NbRuMo4 [P3m1] by r2SCAN → mass per unit volume 10.21 g cm⁻³, mean nearest-neighbour distance 2.696 Å, length of lattice vector a 4.432 Å, lattice parameter c 5.523 Å, ⟨d_NN⟩ (Ru site, 8-fold coordination) 2.739 Å